DFT-r2SCAN gives Li₄Np₃S₈ in R3̄m, No. 166 a splitting between the top valence band and the next same-spin band of 0.00 eV.